First-principles data

* LiTi3N4 (space group Cmmm): DFT-r2SCAN magnetic moment per atom 0.00 μ_B/atom
* tetragonal CuYSb₂ (space group P4/nmm): r2SCAN+rVV10 magnetic moment per atom 0.00 μ_B/atom
* α-BiAsO₄: DFT-r2SCAN magnetic moment per atom 0.00 μ_B/atom
* orthorhombic InAsTe₃ (space group Pnma): r2SCAN+rVV10 magnetic moment per atom 0.00 μ_B/atom
* tetragonal ZrCu₄Te₄ (space group I4̄2m): r2SCANh magnetic moment per atom 0.00 μ_B/atom
* AgZn2GaO4 (space group Pmn21): DFT-r2SCAN magnetic moment per atom 0.00 μ_B/atom
* orthorhombic CoTe₂O₅ (space group Pbcn): r2SCAN+U magnetic moment per atom 0.00 μ_B/atom
* monoclinic Pr₂C₂I (space group C2/c): r2SCAN+rVV10 (remark: 4f moments left out) magnetic moment per atom 0.00 μ_B/atom
* monoclinic HgAgTlSe₃ (space group Cm): r2SCAN+rVV10 magnetic moment per atom 0.00 μ_B/atom
* tetragonal ZrNd₄N₅ (space group I4): DFT-r2SCAN (remark: 4f moments left out) magnetic moment per atom 0.00 μ_B/atom
* Sc7In24GaS48 (space group R3): r2SCANh magnetic moment per atom 0.00 μ_B/atom
* tetragonal Sn₂Zn₂Ba (space group I4/mmm): DFT-r2SCAN magnetic moment per atom 0.00 μ_B/atom